1. wurtzite CoO(0001) with 5.7 bridging OH per nm² (a model of cobalt's native oxide), reaction C4H9O3P* + H* + H2O → BuPO3H2 + OH* at a full inhibitor layer of butylphosphonic acid (bound by BuPO3H2 → PC4H10O3* + H*; 2.8 per nm²), 1.40 nm² cell: r2SCAN+rVV10 (remark: this method missed its lab check on layers' densities and losses; a higher saddle may lie on the way; an unconfirmed saddle; includes a rearrangement of the surface) activation barrier from the adsorbed state 1.17 eV
2. O-terminated TiN(111) with 1 ML O on the sites of the next N layer and H on 1/3 of the O atoms, reaction O-H* + CoCp(CO)2 → O-Co(CO)2* + CpH (CoCp(CO)2 = dicarbonyl(cyclopentadienyl)cobalt), 0.93 nm² surface unit cell: r2SCAN+rVV10 (remark: this method missed its lab check on barriers; a structure isn't fully relaxed; an approximate top, which may be no true saddle; its electronic state is in doubt; the path was followed in a higher electronic state) activation barrier from the adsorbed state 1.17 eV, apparent barrier (transition state vs. separated reactants) 0.19 eV
3. α-cristobalite SiO2(101) surface with 4.9 Cl atoms per nm², reaction RuO4 → RuO4 (which only trades O with the surface, and is left with no bond to it), 1.63 nm² surface unit cell: optB88-vdW//r2SCAN+rVV10 (remark: r2SCAN+rVV10 missed its lab check on barriers) activation barrier from the adsorbed state 2.73 eV, apparent barrier (transition state vs. separated reactants) 2.30 eV
4. amorphous HfO2 with 6.7 OH per nm², reaction O-H* + GaCl3 → O-GaCl2* + HCl, 1.19 nm² cell: rev-vdW-DF2//r2SCAN+rVV10 (remark: r2SCAN+rVV10 missed its lab check on barriers; a lower path may exist; includes a surface proton's move; one patch of a glass that a learned potential made; the products lie above the transition state; the saddle covers only an earlier part of the step) activation barrier from the adsorbed state 1.14 eV
5. a-Al2O3 with a surface OH coverage of 7.2 per nm², reaction C8H11O3Si* + H2 → C8H12O3Si + H* at a full inhibitor layer of trimethoxy(phenyl)silane (bound by SiPh(OMe)3 + H* → SiC8H11O2* + CH4O; 1.8 per nm²), 1.11 nm² surface unit cell: rev-vdW-DF2//r2SCAN+rVV10 (remark: r2SCAN+rVV10 missed its lab check on layers' densities and losses; crowded by its periodic images; one patch of a glass that a learned potential made; the slab has a lower form) activation barrier from the adsorbed state 1.86 eV, apparent barrier (transition state vs. separated reactants) 1.78 eV
6. a-Si3N4 slab terminated by NH2 (4.3 nm⁻²) and NH (4.3 nm⁻²), reaction N-H* + Ir(MeCp)(chd) → N-Ir(chd)* + MeCpH (Ir(MeCp)(chd) = (1,3-cyclohexadiene)(methylcyclopentadienyl)iridium), 1.16 nm² surface unit cell: rev-vdW-DF2//r2SCAN+rVV10 (remark: r2SCAN+rVV10 missed its lab check on barriers; a higher saddle may lie on the way; its edge-sharing tetrahedra may be unusually reactive; one patch of a glass that a learned potential made; the slab has a lower form) activation barrier from the adsorbed state 1.76 eV, apparent barrier (transition state vs. separated reactants) 0.94 eV
7. a-MoO3 surface (4.1 OH nm⁻²) representing the native oxide of molybdenum, reaction O-H* + Mo(PhEt)2 → O-Mo(PhEt)(PhEt·H)* (Mo(PhEt)2 = bis(ethylbenzene)molybdenum), 1.46 nm² surface unit cell: r2SCAN+rVV10 (remark: this method missed its lab check on barriers; a higher saddle may lie on the way; a lower path may exist; one patch of a glass that a learned potential made; other bonds change too) activation barrier from the adsorbed state 1.63 eV, apparent barrier (transition state vs. separated reactants) -1.08 eV
8. clean Ru(0001), reaction C6H18NSi2* → CH2* + C5H16NSi2* at a full inhibitor layer of hexamethyldisilazane (bound by SiMe3(NHSiMe3) → Si2C6H18N* + ½ H2; 1.9 per nm²), 1.57 nm² surface unit cell: RPBE//r2SCAN+rVV10 (remark: r2SCAN+rVV10 missed its lab check on layers' densities and losses) energy barrier 0.17 eV
9. clean Cu(100), reaction Ru(EtCp)2 → C14H17Ru* + H* (by C-H scission; Ru(EtCp)2 = bis(ethylcyclopentadienyl)ruthenium) at a full inhibitor layer of aniline (bound by aniline → C6H6N* + ½ H2; 3.9 per nm²), less one molecule per cell,, 1.01 nm² surface unit cell: optB88-vdW//r2SCAN+rVV10 (remark: not checked against measurements; crowded by its periodic images; the inhibitors move aside, over an unknown barrier) activation barrier from the adsorbed state 1.51 eV
10. clean Pt(111), reaction C2H3O2* + H2O → AcOH + OH* at a full inhibitor layer of acetic acid (bound by AcOH → C2H3O2* + ½ H2; 7.2 per nm²), 1.67 nm² surface unit cell: r2SCAN+rVV10 (remark: this method missed its lab check on layers' densities and losses; a higher saddle may lie on the way; includes a rearrangement of the surface) activation barrier from the adsorbed state 0.81 eV
11. clean Mo(110), reaction Ta(NtBu)(NMe2)3 → C10H26N4Ta* + H* (by C-H scission; Ta(NtBu)(NMe2)3 = (tert-butylimido)tris(dimethylamido)tantalum) at a full inhibitor layer of butanethiol (bound by BuSH → C4H9S* + ½ H2; 5.9 per nm²), less one molecule per cell,, 1.54 nm² surface unit cell: rev-vdW-DF2//r2SCAN+rVV10 (remark: not checked against measurements; from a constrained structure, not a true saddle; its electronic state is in doubt) activation barrier from the adsorbed state 3.81 eV
12. Si0.5Ge0.5(100) with Si–Ge dimers each carrying OH on the Si and H on the Ge, the OH alternating sides along the row, reaction Ge-H* + Ru(EtCp)2 → Ge-Ru(EtCp)* + EtCpH (Ru(EtCp)2 = bis(ethylcyclopentadienyl)ruthenium), 1.22 nm² surface unit cell: HSE06-D3(BJ)//r2SCAN+rVV10 (remark: r2SCAN+rVV10 missed its lab check on barriers; a lower path may exist; crowded by its periodic images; one random arrangement of the alloy) activation barrier from the adsorbed state 2.19 eV, apparent barrier (transition state vs. separated reactants) 1.12 eV
13. bare WC(0001), ending in W, reaction [C6H5N]H* + Hf(NMe2)4 → [C6H5N]Hf(NMe2)3* + HNMe2 (Hf(NMe2)4 = tetrakis(dimethylamido)hafnium) at a full inhibitor layer of aniline (bound by aniline → C6H6N* + ½ H2; 3.4 per nm²), 0.88 nm² cell: r2SCAN+rVV10 (remark: not checked against measurements; crowded by its periodic images; the layer has a lower form) activation barrier from the adsorbed state 0.54 eV
14. bare c-TaN(100) (distorted), reaction Ru(C6H6)(chd) → C12H13Ru* + H* (by C-H scission, on the surface's metal atoms; Ru(C6H6)(chd) = (benzene)(1,3-cyclohexadiene)ruthenium), 1.54 nm² surface unit cell: optB88-vdW//r2SCAN+rVV10 (remark: r2SCAN+rVV10 missed its lab check on barriers; a higher saddle may lie on the way; a lower path may exist; a structure isn't fully relaxed; crowded by its periodic images; its electronic state is in doubt; the adsorbed molecule has a nearly broken bond; the ideal slab's distortion is peculiar to this cell) activation barrier from the adsorbed state 1.48 eV
15. H-passivated Si(100)-2×1 with each dimer atom bonded to one H, reaction NiCp2 → NiC10H10* (in which the surface's Si-Si bond parts; NiCp2 = bis(cyclopentadienyl)nickel), 1.18 nm² surface unit cell: rev-vdW-DF2//r2SCAN+rVV10 (remark: r2SCAN+rVV10 missed its lab check on barriers; a spin crossing wasn't calculated; its electronic state is in doubt) activation barrier from the adsorbed state 1.43 eV, apparent barrier (transition state vs. separated reactants) 0.95 eV
16. clean W(110), reaction C3H7O* → C3H6 + OH* at a full inhibitor layer of isopropanol (bound by iPrOH → C3H7O* + ½ H2; 4.0 per nm²), 1.48 nm² surface unit cell: RPBE//r2SCAN+rVV10 (remark: r2SCAN+rVV10 missed its lab check on layers' densities and losses) energy barrier 0.81 eV, maximum activation energy from any minimum along the reaction path 1.24 eV, heat of reaction at the DFT energy level (ΔE), to adsorbed products 0.05 eV, ΔE_rxn to the separated products -0.26 eV, gaseous product desorption energy -0.32 eV
17. Cu2O(100) with 5.6 bridging OH per nm² (a model of copper's native oxide), carrying the product of O-H* + MoOF4 → O-MoOF3* + HF, reaction MoOF3* + H2 → MoHF3(OH)*, 1.43 nm² surface unit cell: rev-vdW-DF2//r2SCAN+rVV10 (remark: not checked against measurements; the precursor's own reaction is doubtful) activation barrier from the adsorbed state 1.59 eV, apparent barrier (transition state vs. separated reactants) 1.52 eV, final-state energy with products adsorbed, relative to reactants at infinite separation 1.11 eV
18. amorphous WO3 with 4.1 OH per nm² (a model of tungsten's native oxide), reaction Ru(EtCp)(dmpd) → C14H19Ru* + H* (by C-H scission; Ru(EtCp)(dmpd) = (2,4-dimethylpentadienyl)(ethylcyclopentadienyl)ruthenium), 1.46 nm² cell: r2SCAN+rVV10 (remark: this method missed its lab check on barriers; from a constrained structure, not a true saddle; one patch of a glass that a learned potential made) activation barrier from the adsorbed state 2.31 eV, apparent barrier (transition state vs. separated reactants) 1.21 eV
19. AlN(0001), with NH2 on three in four of the top Al atoms and NH3 on the rest, carrying the product of Mo(PhEt)2 → Mo(PhEt)* + PhEt, reaction Mo(PhEt)* + H2 → Mo(H2)* + PhEt (with the co-reactant's H-H bond parted), 1.00 nm² surface unit cell: HSE06-D3(BJ)//r2SCAN+rVV10 (remark: not checked against measurements; a lower path may exist; from a constrained structure, not a true saddle; its electronic state is in doubt; the polar slab has an unscreened field; the precursor's own reaction is doubtful) activation barrier from the adsorbed state 0.61 eV, apparent barrier (transition state vs. separated reactants) 0.52 eV
20. bare TiC(100), reaction HfCp(NMe2)3 → C11H22HfN3* + H* (by C-H scission; HfCp(NMe2)3 = (cyclopentadienyl)tris(dimethylamido)hafnium), 1.21 nm² cell: r2SCAN+rVV10 (remark: this method missed its lab check on barriers) activation barrier from the adsorbed state 1.19 eV, apparent barrier (transition state vs. separated reactants) -0.45 eV
21. hydroxylated hexagonal La2O3(0001) slab with a surface OH concentration of 10.0 nm⁻², reaction O-H* + HfCp(NMe2)3 → O-Hf(NMe2)3* + CpH (HfCp(NMe2)3 = (cyclopentadienyl)tris(dimethylamido)hafnium), 1.20 nm² surface unit cell: rev-vdW-DF2//r2SCAN+rVV10 (remark: r2SCAN+rVV10 missed its lab check on barriers; a lower path may exist; includes a rearrangement of the surface; other bonds change too; the slab has a lower form; the surface has many forms, and lower ones may exist) activation barrier from the adsorbed state 0.62 eV
22. clean Co(0001), reaction Hf(NEtMe)4 → Hf(NEtMe)3* + NEtMe* (Hf(NEtMe)4 = tetrakis(ethylmethylamido)hafnium), 1.47 nm² surface unit cell: optB88-vdW//r2SCAN+rVV10 (remark: r2SCAN+rVV10 missed its lab check on barriers; from a constrained structure, not a true saddle) activation barrier from the adsorbed state 0.30 eV, apparent barrier (transition state vs. separated reactants) -1.98 eV
23. disordered RuO2 layer on Ru(0001), with 3.8 OH per nm² (a model of ruthenium's native oxide), carrying the product of O-H* + MoOF4 → O-MoOF3* + HF, reaction MoOF3* + H2 → MoHF3(OH)*, 1.57 nm² cell: r2SCAN+rVV10 (remark: not checked against measurements; one patch of a glass that a learned potential made) activation barrier from the adsorbed state 1.94 eV, apparent barrier (transition state vs. separated reactants) 1.82 eV, final-state energy with products adsorbed, relative to reactants at infinite separation 0.98 eV
24. hydroxylated monoclinic ZrO2(-111), with 4.5 bridging OH per nm², carrying the product of O-H* + Ru(dmpd)2 → O-Ru(dmpd)* + Hdmpd, reaction Ru(dmpd)* + H2 → RuH(dmpd)* + H* (with that H on an atom that held the fragment), 1.33 nm² surface unit cell: rev-vdW-DF2//r2SCAN+rVV10 (remark: not checked against measurements; includes a rearrangement of the surface; the precursor's own reaction is doubtful) activation barrier from the adsorbed state 0.82 eV
25. a-Ta2O5 with a surface OH coverage of 4.7 per nm², reaction MoCp2H2 → MoH(C5H5)2* + H* (MoCp2H2 = bis(cyclopentadienyl)dihydridomolybdenum), 1.27 nm² surface unit cell: r2SCAN+rVV10 (remark: this method missed its lab check on barriers; one patch of a glass that a learned potential made; the slab has a lower form) activation barrier from the adsorbed state 1.81 eV, apparent barrier (transition state vs. separated reactants) 0.47 eV